According to SevenNet-l3i5 (machine-learned potential), Ta3O8 (Pmma) (-0.75% uniaxial strain along [010]) has an E(ε) − E(0) of 1.227 meV atom⁻¹ and a stress along the uniaxial loading direction (positive for tension) of -3.729 GPa.
According to DFT (PBEsol), monoclinic BaAs2O6 (#15) (-0.75% [001] uniaxial strain) has an E(ε) − E(0) of 0.364 meV atom⁻¹ and a stress along the uniaxial loading direction (positive for tension) of -0.966 GPa.
At the PET-OMAD-S (machine-learned potential) level, cubic Ta7Co (#200) (ε_biax = +0.75% in the (001) plane) shows an E(ε) − E(0) of 2.228 meV atom⁻¹ and a mean in-plane normal stress in the tension-positive convention of 2.763 GPa.
At the rVV10 level, triclinic C9H5N (#2) (ε_biax = +1.5% in the (010) plane) shows an E(ε) − E(0) of 0.745 meV atom⁻¹ and a mean in-plane normal stress in the tension-positive convention of 0.719 GPa.
At the PET-OMat-S (machine-learned potential) level, orthorhombic TiNiSi (shear strain of +2.4% between the [010] and [001] directions) shows an E(ε) − E(0) of 2.578 meV atom⁻¹ and a shear stress σs of 2.631 GPa.
At the DFT (PBEsol) level, C14 YOs2 (ε_biax = +2.4% in the (0001) plane) (remark: doubtful) shows an E(ε) − E(0) of 14.71 meV atom⁻¹.
At the r²SCAN+D3(BJ)-ATM level, tetragonal CuIn5 (#123) (ε_biax = -4.5% in the (100) plane) (remark: doubtful) shows an E(ε) − E(0) of 17.93 meV atom⁻¹.
According to MACE-MPA-0 (machine-learned potential), orthorhombic Ba4NiBiO8 (#65) (+1.5% [001] uniaxial strain) has an E(ε) − E(0) of 1.166 meV atom⁻¹ and a stress along the uniaxial loading direction (positive for tension) of 1.453 GPa.
According to rigid-ion Morse (force field), K2NiF4-type Ca2GeO4 (ε_biax = +1.5% in the (001) plane) has an E(ε) − E(0) of 3.958 meV atom⁻¹ and a mean in-plane normal stress in the tension-positive convention of 3.484 GPa.
At the MACE-MPA-0 (machine-learned potential) level, rhombohedral Ga2B2P3Sb (#160) (ε_biax = +4.5% in the (0001) plane) shows an E(ε) − E(0) of 43.78 meV atom⁻¹ and a mean in-plane normal stress in the tension-positive convention of 8.031 GPa.
According to PET-OMAD-S (machine-learned potential), scheelite SrWO4 (I41/a) (-1.2% biaxial strain in the (110) plane) has an E(ε) − E(0) of 1.445 meV atom⁻¹ and a mean in-plane normal stress in the tension-positive convention of -1.292 GPa.
According to PET-OMat-S (machine-learned potential), full-Heusler MnCo2Si (+1.6% equibiaxial strain in (001), other strain components zero) has an E(ε) − E(0) of 7.877 meV atom⁻¹ and a mean in-plane normal stress in the tension-positive convention of 6.816 GPa.
At the r²SCAN+rVV10 level, orthorhombic SnBr2 (#62) (+3% [001] uniaxial strain, lateral dimensions fixed) shows an E(ε) − E(0) of 1.415 meV atom⁻¹ and a stress along the uniaxial loading direction (positive for tension) of 0.500 GPa.
At the r2SCAN meta-GGA level, tetragonal Ti4Mn3Rh (#123) (-4.5% [110] uniaxial strain) (remark: doubtful) shows an E(ε) − E(0) of 17.09 meV atom⁻¹.
According to r²SCAN+D3(BJ), beta-InSe (shear strain of +1.2% between the [1-100] and [11-20] directions) has an E(ε) − E(0) of 0.312 meV atom⁻¹ and a shear stress σs of 0.282 GPa.
According to PET-OMat-S (machine-learned potential), Rb2GeBr2I2 (I4/mmm) (+2% biaxial strain in the (001) plane, other dimensions held) has an E(ε) − E(0) of 3.781 meV atom⁻¹ and a mean in-plane normal stress in the tension-positive convention of 0.689 GPa.
At the PET-MAD-S 1.6 (machine-learned potential) level, monoclinic LaAlTiO5 (#15) (ε_biax = -3% in the (001) plane) shows an E(ε) − E(0) of 19.42 meV atom⁻¹ and a mean in-plane normal stress in the tension-positive convention of -8.552 GPa.
According to DFT (PBEsol), tetragonal WNi5Al4 (#123) (ε_biax = -1.5% in the (001) plane) (remark: doubtful) has an E(ε) − E(0) of 3.624 meV atom⁻¹.
At the PET-OMat-S (machine-learned potential) level, monoclinic HfVO4 (#12) (ε_biax = +1.6% in the (001) plane) shows an E(ε) − E(0) of 5.945 meV atom⁻¹ and a mean in-plane normal stress in the tension-positive convention of 4.310 GPa.
At the HSE12s level, orthorhombic Mg6Pd2AlGa (#25) (-1% [010] uniaxial strain) (remark: doubtful) shows an E(ε) − E(0) of 0.625 meV atom⁻¹.
According to MACE-MPA-0 (machine-learned potential), Ru2NiAl3 (P4/mmm) (-0.8% uniaxial strain along [001]) has an E(ε) − E(0) of 0.791 meV atom⁻¹ and a stress along the uniaxial loading direction (positive for tension) of -2.456 GPa.
At the r2SCAN meta-GGA level, orthorhombic WCrNi (#74) (ε_biax = -2% in the (010) plane) (remark: doubtful) shows an E(ε) − E(0) of 13.63 meV atom⁻¹.
According to PET-MAD-S 1.6 (machine-learned potential), orthorhombic Pd5Zn3 (#65) (ε_biax = -1.5% in the (010) plane) has an E(ε) − E(0) of 4.285 meV atom⁻¹ and a mean in-plane normal stress in the tension-positive convention of -3.305 GPa.
According to PET-OMAD-S (machine-learned potential), rhombohedral Mg2Hg2SSe3 (#160) (+1.5% [1-100] uniaxial strain, lateral dimensions fixed) has an E(ε) − E(0) of 1.333 meV atom⁻¹ and a stress along the uniaxial loading direction (positive for tension) of 1.077 GPa.
According to MACE-MPA-0 (machine-learned potential), rutile VO2 (P42/mnm) (+1.5% shear strain between [110] and [001]) has an E(ε) − E(0) of 0.621 meV atom⁻¹ and a shear stress σs of 1.278 GPa.
At the EAM (force field) level, CuAl8 (I4/mmm) (+2% biaxial strain in the (001) plane, other dimensions held) shows an E(ε) − E(0) of 6.486 meV atom⁻¹ and a mean in-plane normal stress in the tension-positive convention of 3.042 GPa.
According to PET-MAD-S 1.6 (machine-learned potential), Hf2CSe MAX phase (+2.4% equibiaxial strain in (0001), other strain components zero) has an E(ε) − E(0) of 19.75 meV atom⁻¹ and a mean in-plane normal stress in the tension-positive convention of 7.976 GPa.
According to MACE-MPA-0+D3(BJ) (machine-learned potential), monoclinic C4H9PO4S (#7) (+3% [001] uniaxial strain, lateral dimensions fixed) has an E(ε) − E(0) of 0.745 meV atom⁻¹ and a stress along the uniaxial loading direction (positive for tension) of 0.715 GPa.
According to PET-OMAD-S (machine-learned potential), tetragonal Ta3Pd2 (#139) (ε_biax = +3% in the (100) plane) has an E(ε) − E(0) of 14.37 meV atom⁻¹ and a mean in-plane normal stress in the tension-positive convention of 4.827 GPa.
At the GFN1-xTB (tight binding) level, Ga4AlP2As3 (Imm2) (+2.4% biaxial strain in the (010) plane) shows an E(ε) − E(0) of 9.986 meV atom⁻¹ and a mean in-plane normal stress in the tension-positive convention of 2.830 GPa.
At the PET-OMAD-S (machine-learned potential) level, tetragonal CaZrNb2O8 (#119) (shear strain of +1.5% between the [110] and [001] directions) shows an E(ε) − E(0) of 0.139 meV atom⁻¹ and a shear stress σs of 0.256 GPa.
According to PET-OMat-S (machine-learned potential), In4GaP3As2 (Imm2) (+2% biaxial strain in the (001) plane) has an E(ε) − E(0) of 5.259 meV atom⁻¹ and a mean in-plane normal stress in the tension-positive convention of 1.578 GPa.